Simulation summary

orthorhombic Ti2NbCo3 in Imma / MS-PBEl (remark: doubtful: it includes the strain energy of another functional's geometry) / formation energy: -0.33 eV/atom
tetragonal CaPt7Bi2P2 in I4/mmm / r2SCAN+SOC / electronic DOS in a window of about ±0.4 eV centered on the Fermi energy: 0.357 states/eV per atom